Crystal; Space group; Case; Method; Remark; Result
trigonal InGa₃TeSe₃; P3m1, No. 156; Pb(In), 1/4 substitution; PBE+D3(BJ); doubtful: the moment doesn't fit the electron count, so bands are partly filled on this k-mesh; "total spin moment per cell 0.556 μB; max. atomic spin moment m_s 0.084 μB"
willemite-II Si3N4; I-43d; neutral Si vacancy, 28-atom cell; PBE; -; "total spin moment per cell 4 μB; max. atomic spin moment m_s 0.233 μB"
pyrite-type osmium disulfide; -; Ta(Os), doped with 25% tantalum; HSE06; doubtful; "total spin moment per cell 0.407 μB; max. atomic spin moment m_s 0.162 μB"
monoclinic Na₂FeCoF₆; C2/m, No. 12; neutral V(F) (next to 1 Co, 1 Fe and 2 Na), cell size N_atoms = 30; AM05; -; "total spin moment per cell 20 μB; max. atomic spin moment m_s 3.652 μB"
monoclinic Cd₃Al₂SnO₈; Cm, No. 8; neutral V(Cd) (site 2 of 3), cell size N_atoms = 28; PBEsol+D3(BJ); -; "total spin moment per cell 1.999 μB; max. atomic spin moment m_s 0.238 μB"
orthorhombic tantalum pentoxide; Cmmm, No. 65; neutral V(O) (site 1 of 3), cell size N_atoms = 28; LDA; doubtful: the moment doesn't fit the electron count, so bands are partly filled on this k-mesh; "total spin moment per cell 1.033 μB; max. atomic spin moment m_s 0.362 μB"
monoclinic Ge₅SiN₈; Pm, No. 6; neutral V(Ge) (site 3 of 5), cell size N_atoms = 28; r²SCAN; -; total spin moment per cell 4 μB
monoclinic W₂SSe₃; C2/m, No. 12; Cl(Se) (site 2 of 3), doped with 16.7% chlorine; PBE; doubtful; "total spin moment per cell 0.082 μB; max. atomic spin moment m_s 0.048 μB"
trigonal Mo₂SSe₂Te; P3m1, No. 156; neutral V(Mo) (next to 3 Se and 3 Te), +1.6% biaxial strain in the (0001) plane, 24-atom supercell; PBE+D3(BJ); doubtful: the moment doesn't fit the electron count, so bands are partly filled on this k-mesh; "total spin moment per cell 0.750 μB; max. atomic spin moment m_s 0.078 μB"
rhombohedral Zn₂HfGeO₆; R3, No. 146; Nb(Ge), 1/4 substitution; rSCAN; -; "total spin moment per cell 0.926 μB; max. atomic spin moment m_s 0.760 μB"
tetragonal strontium manganite; I4/mcm, No. 140; neutral V(Mn), cell size N_atoms = 40; PBEsol; doubtful; "total spin moment per cell 0.198 μB; max. atomic spin moment m_s 2.375 μB"
monoclinic Ga₃Al₂P₂As₃; Cm, No. 8; neutral V(As) (next to 4 Ga), cell size N_atoms = 30; PBEsol; doubtful; "total spin moment per cell 0.109 μB; max. atomic spin moment m_s 0.012 μB"